Computed values

Formula & Symmetry & System & Functional & Result \\
\hline
GdOBr & P4/nmm & - & PBEsol & volume 21 Å³ per atom \\
VPdGeSi & Pmn2$_1$ & - & r2SCAN+D3(BJ)-ATM & volume 15 Å³ per atom \\
W$_2$Ru$_2$CN & Imm2 & fixed Ti$_2$Ru$_2$CN cell & HSE12s+SOC & density of states within about 0.2 eV of the Fermi level 0.477 states/eV per atom \\
RbC2N2Br & C2/m & -2.25% biaxial strain in the (001) plane & evGW@r2SCAN & calculated smallest direct gap 9.379 eV \\